Simulation summary

A surface Mo atom (bonded to 2 O and 10 Mo, and to F of the adsorbate; 1.1 Å below the adsorbate-free surface's top heavy atom) beside reacted ClF3 (split into Cl (on Mo) and 3 × F (on Mo)) on p(2×1)-O/Mo(110) (0.5 ML, threefold hollow) (at a coverage of 0.89/nm²) was studied in PBEsol ΔSCF on r²SCAN+rVV10 geometries (remark: its lab check passed, but had no case like this; other products may be lower), where its Mo 3d5/2 core-level binding energy (CLBE, Fermi-level reference, aligned to one measured peak) equals 228.38 eV and its ΔBE(Mo 3d5/2) vs. the substrate peak equals 0.48 eV.